DFT results

| Compound | Symmetry | Case | Functional | Remark | Result |
|---|---|---|---|---|---|
| PdNi₃Si₄ (palladium nickel silicide) | Pm | Ni-site Cu (site 3 of 3), 1 in every 12 substituted | MACE-MPA-0 (machine-learned potential) | doubtful: it relaxed to a cell whose proportions differ from the given one's by over 8% | substitutional energy 1.22 eV |
| SnMg₄GeSi₂N₈ | P1 | - | r²SCAN | - | volume 11.6 A^3/atom |